AM05 run on Ga3Al2N3As2 (R3m) finished: formation energy per atom = -0.35 eV per atom
SCAN run on cubic vanadium(III) nitride finished: formation energy per atom = -1.09 eV per atom; vs observed: formation enthalpy = -52 kcal/mol (298 K)
r²SCAN+D3(BJ) run on Mo2Re2SSe7 (P3m1) finished: formation energy per atom = -0.47 eV per atom
PET-OMAD-S (machine-learned potential) run on Li2Pd (R3m) finished: formation energy per atom = -0.27 eV per atom
PBE run on HfTi2S5Se (P3m1) (remark: doubtful: it includes the strain energy of another functional's geometry) finished: formation energy per atom = -1.40 eV per atom
r²SCAN+rVV10 run on SnPtSe4 (P-3m1) (remark: doubtful: it includes the strain energy of another functional's geometry) finished: formation energy per atom = -0.42 eV per atom
r²SCAN run on NaBa2Ta3O10 (P4/mmm) finished: formation energy per atom = -3.09 eV per atom
LDA run on B6N5Sb (R32) (remark: doubtful: it includes the strain energy of another functional's geometry) finished: formation energy per atom = -0.54 eV per atom
PBEsol run on indium orthoniobate (InNbO4) (P21/c) (remark: doubtful: it includes the strain energy of another functional's geometry) finished: formation energy per atom = -2.12 eV per atom
PBEsol run on NbAl (Cmmm) finished: formation energy per atom = -0.27 eV per atom
PBE run on Ni6AlSn6 (P6/mmm) finished: formation energy per atom = -0.11 eV per atom
LDA run on lithium metagallate (LiGaO2) (P4/mmm) finished: formation energy per atom = -2.16 eV per atom